First-principles data

Compound  Symmetry  Case  Functional  Remark  Result
Fe1 Ni1 Te1  P3̄m1  2D form, 1 layer  rVV10  -  density of states within about 0.2 eV of the Fermi energy 0.714 states/eV per atom; spin polarization P close to the Fermi level -8.89 %; orbital magnetic moment μL of the most magnetic species 0.050 Bohr magnetons
Ir1 Nb3  Pm3̄n  point defect Bi_{Nb}, 1 in 24  PBEsol  -  density of states within about 0.4 eV of the Fermi energy 0.752 states/eV per atom
Au4 Br8 Li3 Na1  R3̄m  -  PET-OMat-S (machine-learned potential)  -  elastic constant C44 2.64 GPa; highest zone-center phonon frequency of the computed cell 245.0 cm^-1; mixing energy relative to LiAuBr₂ and NaAuBr₂ in the R3̄m structure 5.613 meV atom⁻¹; Poisson's ratio from the Hill-averaged bulk and shear moduli 0.356; longitudinal sound speed in the polycrystalline material 2.072 km/s; vt (polycrystal) 0.980 km/s
Ag1 Al3 Sc4  Pmmm  point defect Sc_{Al} (q = 0) (site 1 of 2), 32-atom cell, from the pure elements  LDA  doubtful: it includes the strain energy of another functional's geometry  formation energy E_f 0.8 eV
I1 O2 Pb1 Sb1  P2₁/m  (010) facet, 10.6 Å film  PBEsol  -  surface energy σ 0.3 J m⁻²
CoPtSe4  -  sheet  HSE06  -  WF 6.1 eV
Co1 Mg1 Sc2  P4/mmm  -  r2SCAN  doubtful: it includes the strain energy of another functional's geometry  E_form -0.2 eV atom⁻¹
Ag1 In2 Ni1 Pd1  P3m1  -  HSE06  -  density of states within about 0.4 eV of the Fermi energy 0.387 states/eV per atom